First-principles data

beta-Si3N4, germanium atom occupying a nitrogen lattice site (Ge_N), charge -2, spin 1/2, on the N site with 3 Si at a mean 1.74 Å, about Cs symmetry, nucleus: N with 3 Si at 1.74 to 1.75 Å, 2.67 Å from the atom with the most spin by HSE06 hybrid DFT (remark: this charge is never the stable one) -> isotropic hyperfine parameter A_iso of ¹⁴N 2.79 MHz, b(¹⁴N) in A∥ = a + 2b 1.00 MHz, ¹⁴N nuclear quadrupole coupling constant -2.11 MHz, ηQ 0.14, spin density integrated over the atom's Voronoi cell 0.033 electrons, Ns↑ − Ns↓ in the atom's PAW sphere 0.001 electrons